| compound | case | functional | remark | result |
|---|---|---|---|---|
| pristine Mo(110) | Mo atom (bonded to 6 F) of intact adsorbed MoF6, areal coverage of 0.89 per square nanometer | r²SCAN on r²SCAN+rVV10 geometries | at best metastable, as a reacted form is lower | net Bader charge of the molybdenum atom in the ground state 2.47 e; final-state partial charge on Mo from Bader analysis, including the charge of the core hole 2.20 e; local spin magnetic moment on Mo in the ground state 1.57 μB; spin moment on the molybdenum atom in the core-hole final state 2.40 μB; ΔN_Bader of the adsorbate (core-hole state minus ground state, overestimates charge transfer) 1.12 |
| one Mo atom on free-standing monolayer 1T-PtSe2 with one Se vacancy in the upper face | where it lands from above | r²SCAN+rVV10 | - | Bader partial charge of molybdenum 1.03 e; site-projected moment of Mo (Hirshfeld scheme) 2.01 μB; net magnetic moment (spin) 2 μB; nearest-neighbour Mo–Pt distance 2.48 Å |
| Mo interstitial in a-NbN | relaxed from the largest voids, site-averaged | r2SCAN | a learned potential made the glass | Bader charge of Mo at its equilibrium site 0.89 e; atoms-in-molecules (AIM) volume of Mo at its stable site 13.7 Å³; magnetic moment of Mo at rest (not at a saddle point) 0.0 μB; shortest interatomic distance from Mo after relaxation 2.09 Å |
| Ru(0001)-(2×2) with 0.25 ML of O in hcp sites | Mo atom (in Cl4Mo; bonded to 4 Cl, and to 3 Ru of the surface) of reacted MoCl5 (split into Cl4Mo (on Ru) and Cl (on Ru)), areal coverage of 0.99 per square nanometer | r²SCAN on r²SCAN+rVV10 geometries | other products may be lower | net Bader charge of the molybdenum atom in the ground state 1.48 e; final-state partial charge on Mo from Bader analysis, including the charge of the core hole 1.05 e; ΔN_Bader of the adsorbate (core-hole state minus ground state, overestimates charge transfer) 1.25 |